First-principles data

reaction Ru(EtCp)(dmpd)* → Ru(EtCp)* + dmpd* on Ru(10-11), dmpd: 2,4-dimethylpentadienyl by rev-vdW-DF2 (remark: this method puts whole depositions too far uphill) => reaction energy E_rxn, non-interacting separate adsorbates -3.43 eV
loss of one Br atom from adsorbed SiHBr3 to the Mo(110) surface, leaving SiHBr2* and Br* by RPBE//rev-vdW-DF2 (remark: not checked against measurements) => reaction energy E_rxn, non-interacting separate adsorbates -2.58 eV